Crystal	Space group	Case	Theory	Remark	Result
YCa6Se8	#225	neutral H in an interstitial position (H_i), 30-atom cell, μi = μi(pure element)	DFT-HSE06	doubtful: it includes the strain energy of another functional's geometry	E_f -0.77 eV
GaNbHf2	#123	(110)-oriented surface, 9.7 Å slab	HISS	-	calculated band gap 0.00 eV
Fe2Al	P-3m1	(0001) surface, 10.2 Å film	DFT (LDA)	-	net magnetization 1.35 μB/atom
ZnBa2O3	#15	Pd incorporated on the Zn sublattice (PdZn), 1 in every 4 substituted	DFT-HSE06	-	substitution energy 3.02 eV
Zn5Zr2Sc	#139	(100)-oriented surface, 11.1 Å slab	DFT-HSE06	-	DOS within ~0.2 eV of EF 0.551 states/eV per atom
PdGaO2	R-3m	-	SevenNet-0 (machine-learned potential)	-	Voigt–Reuss–Hill shear modulus 61.85 GPa; Young's modulus (Voigt–Reuss–Hill average) 165.5 GPa; stiffness matrix element C11 236.1 GPa; stiffness matrix element C12 112.0 GPa; stiffness matrix element C13 106.5 GPa; stiffness matrix element C33 470.2 GPa
TlLi2AsSe2S2	#42	-	DFT (LDA)	-	formation enthalpy -0.69 eV per atom
Y2GeSb	Cmcm	-	r²SCAN+SOC	-	formation enthalpy -1.14 eV per atom
Al5AuPtSr	#44	(100)-oriented surface, 6.2 Å slab	DFT-HSE06	-	work function φ 3.99 eV
V2WNbS8	#44	P incorporated on the S sublattice (P_S) (site 2 of 4), 1 in every 16 substituted	PET-OMat-S (machine-learned potential)	doubtful: it includes the strain energy of another functional's geometry	substitution energy 1.05 eV
Ti2NbAl9	Immm	(001) surface, 11.5 Å film	DFT-PBEsol	-	surface energy γ 1.99 J/m²
W4Mo3TaB4	#38	-	DFT-HSE06	doubtful: it includes the strain energy of another functional's geometry	formation enthalpy -0.36 eV per atom